First-principles data

ordered AlP<sub>0.25</sub>As<sub>0.75</sub> in P-4m2, tetragonal, Si<sub>P</sub> center, 1 out of 4 / r²SCAN0 / calculated largest energy gap near the Fermi level 1.592 eV / calculated highest occupied to lowest unoccupied eigenvalue gap 0.000 eV / highest spin moment of any atom 0.260 Bohr magnetons
BaInP in Pnma, orthorhombic, (100) face, film thickness 15.2 Å / r²SCAN / mean distance to the closest neighbouring atom 2.738 Å / slab thickness d between the centres of the outermost atoms 13.62 Å / shortest interatomic distance d<sub>min</sub> 2.478 Å